Computed values

With MS1, we obtain for the (010) surface of orthorhombic SrAuP (strontium gold phosphide) [Cmc2₁, no. 36] (11.5 Å thick film) (remark: doubtful: it includes the strain energy of another functional's geometry) a surface energy per unit area of 0.67 J m⁻².
With r²SCAN, we obtain for the (100) surface of tetragonal ScHfTaO₆ (scandium hafnium tantalum oxide) [P4₂nm, no. 102] (4.8 Å thick film) a surface energy per unit area of 1.29 J m⁻².
Calculations on the (100) surface of tetragonal intermetallic MnNi₃ [I4/mmm, no. 139] (5.3 Å thick film) with PET-OMat-S (machine-learned potential) yield a surface energy per unit area of 2.33 J m⁻².
Calculations on the (100) surface of tetragonal intermetallic MgYSn₂ [I4/mmm, no. 139] (4.5 Å thick film) with SCAN+rVV10 (remark: doubtful: it includes the strain energy of another functional's geometry) yield a surface energy per unit area of 0.87 J m⁻².
With PET-OMat-S (machine-learned potential), we obtain for the (001) surface of orthorhombic intermetallic Ti₅VGa₆ [Immm, no. 71] (11.7 Å thick film) a surface energy per unit area of 1.32 J m⁻².
With r²SCAN, we obtain for the (11-20) surface of hexagonal intermetallic UCuGa [P6₃/mmc, no. 194] (6.9 Å thick film) a surface energy per unit area of 1.48 J m⁻².
Calculations on the (11-20) surface of trigonal ZrCo₂P₂ (zirconium cobalt phosphide) [P-3m1, no. 164] (3.6 Å thick film) with SevenNet-l3i5 (machine-learned potential) yield a surface energy per unit area of 1.70 J m⁻².
With r²SCAN, we obtain for the (11-20) surface of KTlCl2 [R3m] (4.3 Å film) a surface energy per unit area of 0.17 J m⁻².
Calculations on the (001) surface of orthorhombic intermetallic HfAuIn [Cmcm, no. 63] (5.1 Å thick film) with HSE06 (remark: doubtful: it includes the strain energy of another functional's geometry) yield a surface energy per unit area of 1.40 J m⁻².
Calculations on the (100) surface of monoclinic RhAgTe₄ (rhodium silver telluride) [P2/m, no. 10] (15.4 Å thick film) with HSE06 (remark: doubtful: it includes the strain energy of another functional's geometry) yield a surface energy per unit area of 0.28 J m⁻².
Calculations on the (110) surface of monoclinic C1 La4 Se3 [P2/c, no. 13] (10.7 Å thick film) with MS-PBEl (remark: doubtful: it includes the strain energy of another functional's geometry) yield a surface energy per unit area of 0.68 J m⁻².
With PBEsol, we obtain for the (10-10) surface of hexagonal intermetallic Zr₆Ga₂Al [P-62m, no. 189] (19.5 Å thick film) a surface energy per unit area of 1.96 J m⁻².
With PBEsol, we obtain for the (100) surface of tetragonal Al1 As1 B2 P2 [I-4m2, no. 119] (6.9 Å thick film) a surface energy per unit area of 1.22 J m⁻².
Calculations on the (100) surface of tetragonal BaRuIrGe₂ (barium ruthenium iridium germanide) [I-4m2, no. 119] (4.3 Å thick film) with PBEsol yield a surface energy per unit area of 1.49 J m⁻².
With PET-OMat-S (machine-learned potential), we obtain for the (10-10) surface of hexagonal Ge1 Na1 Sb1 [P6₃mc, no. 186] (3.5 Å thick film) a surface energy per unit area of 0.37 J m⁻².
With PET-OMat-S (machine-learned potential), we obtain for the (100) surface of Ta3Mo [Pmma] (4.6 Å film) a surface energy per unit area of 2.40 J m⁻².